Simulation summary

Q: What does DFT (r2SCAN) give for K2O6IBr (R3m)?
A: The mean electron mass is 0.54 electron masses.

Q: What does MS1 give for a neutral Ge_i center in yttrium platinum aluminum germanide (Y2Pt4Al3Ge) (P-4m2) (simulation box of 30 atoms)?
A: The density of states within about 0.4 eV of the Fermi level is 0.450 states/eV per atom.

Task: estimate the MACE-MPA-0 (machine-learned potential) result for a neutral Pd_i center in strontium palladium silicide (SrPd4Si2) (P42/mnm) (28-site supercell, all Δμ = 0 relative to the elemental phases).
Answer: defect formation energy 2.1 eV

Q: What does DFT (PBEsol) give for intermetallic CePd2Al8 (C2/m)?
A: The lattice constant a is 11.43 Å, the lattice constant b is 4.403 Å, the lattice constant c is 9.029 Å, the density is 4.949 g/cm³, the mean distance to the nearest neighbour is 2.564 Å and the β of the conventional cell is 122.9 °.